InGaZnO4 (amorphous, quench rate = 3 K/ps), Zn atom (bonded to 4 O; to 5 O without the defect; 2.33 Å from the defect) at an O vacancy (charge 0; the missing O was bonded to 2 In and 2 Zn; nearest metals In at 1.9 Å, In at 1.9 Å, Zn at 2.2 Å, Zn at 2.3 Å and Ga at 3.4 Å); DFT-r2SCAN (remark: such values missed their lab check; a learned potential made the glass); quadrupole coupling C_Q of ⁶⁷Zn: 31.1 MHz; field-gradient asymmetry η: 0.16
amorphous GaZnO_x (Ga/Zn = 1/5), O atom (bonded to 4 Zn; 3.47 Å from the defect) at an O vacancy with one H 2.3 Å away (charge -1; as H on metal; the missing O was bonded to 2 Ga and 1 Zn; the metals nearest to the vacant site are Ga at 1.6 Å, Ga at 1.8 Å, Zn at 2.5 Å, Zn at 2.9 Å and Zn at 3.3 Å); LAK on r2SCAN geometries (remark: such values missed their lab check; a learned potential made the glass; metals trap two of the electrons, and in HSE06 such forms are almost never as stable as charge +1); quadrupole coupling C_Q of ¹⁷O: -1.47 MHz
wurtzite GaN (space group P63mc), Ca on Ga's site next to S on N's site, charge +1, spin 1/2, about Cs symmetry, nucleus: Ca with 4 N at 2.18 to 2.53 Å and 1 S at 2.53 Å, part of the defect, 2.22 Å from the atom with the most spin; r2SCAN on HSE06 geometries (remark: the isotropic part lacks core polarization); isotropic ⁴³Ca hyperfine coupling a: -2.74 MHz; axial ⁴³Ca hyperfine coupling b (A∥ = a + 2b): -7.60 MHz
the aqueous cleavage of the Zr-O bond of Zr(OH)F2-OZr(OH)3 (a cluster model of ZrO2) by acid hydrolysis with H3O⁺, 3 further explicit waters, etchant at 1 mol/L, hydrolysis; LC-ωPBE-D3(BJ)/SMD//B3LYP-D4 (remark: this method missed its lab check; the metal has fewer neighbors than in many solids, so may react far more easily than its film; the metal may hold too few waters; ωB97M-V's barriers on metals are below measured ones; forms with a further bridge, which can be much lower, were left out); Gibbs energy barrier at 25 °C (largest rise from the reactants or any minimum reached first): 53.9 kJ/mol; log10 of the Eyring rate per bond in s⁻¹ (25 °C, 1 mol/L of etchant): 3.3
clean, distorted cubic TaN(100) surface, O atom (bonded to H and C, and to Ta of the surface) of intact adsorbed EtCOOH, surface coverage 0.65 nm⁻²; r2SCAN ΔSCF on r2SCAN+rVV10 geometries (remark: not checked against measurements; the thin slab distorts; the surface is metastable, as it has a lower form; the slab is probably too thin, so it may be 0.4 eV off; at best metastable, as a reacted form is lower); core-level O 1s binding-energy shift (relative to O bonded to H and C in gaseous EtCOOH, after adding the adsorbate-free surface's work function): -3.00 eV; initial-state part of the O 1s shift (relative to O bonded to H and C in gaseous EtCOOH, after adding the adsorbate-free surface's work function): 0.13 eV; final-state (screening) part of the O 1s shift (relative to O bonded to H and C in gaseous EtCOOH, after adding the adsorbate-free surface's work function): -3.13 eV
monoclinic HfO2, As_O, 3-fold O site, q = +5, relaxed to an off-site As_i–V_O-like geometry, no phonon–carrier scattering, defect density 1e20 cm⁻³; r2SCAN + T-matrix and Boltzmann transport (remark: this method missed its lab check on dopants that give free carriers; the defect's scattering is probably a little low; the host's anharmonic force constants fit less well than usual); mean phonon-defect scattering rate (1.5 THz): 27 ns⁻¹; mean phonon-defect scattering rate (2 THz): 99 ns⁻¹; mean phonon-defect scattering rate (3 THz): 140 ns⁻¹; mean phonon-defect scattering rate (4 THz): 160 ns⁻¹; mean phonon-defect scattering rate (6 THz): 190 ns⁻¹; mean phonon-defect scattering rate (8 THz): 200 ns⁻¹
AlRu (space group Pm-3m), randomly distributed Re_Al substitutional defects, concentration 24% on the aluminum sublattice, 11.8 per 100 sites overall; DFT-PBEsol; shortest distance from Re to the nearest Re: 2.66 Å; shortest distance from Re to the nearest Al: 2.86 Å; shortest distance from Re to the nearest Ru: 2.46 Å; shortest distance from Al to the nearest Al: 2.87 Å; shortest distance from Al to the nearest Ru: 2.49 Å; shortest distance from Ru to the nearest Ru: 2.82 Å
ZB InP, Si_In–O_P center, charge +2, Cs symmetry, local vibrational mode: the 7th highest of 7 found about its light atoms, in a phonon gap; DFT-r2SCAN (remark: the defect has a further local mode, which wasn't calculated); share of the mode's kinetic energy (on a P 2.40 Å from the defect's Si): 0.33; share of the mode's kinetic energy (on the defect's Si): 0.25; share of the mode's kinetic energy (on the defect's O): 0.14; share of the mode's kinetic energy (on an In 2.27 Å from the defect's O): 0.06; share of the mode's kinetic energy (on a P 2.32 Å from the defect's Si): 0.02; angle of the motion from a ⟨110⟩ direction (for the defect's Si): 13 degrees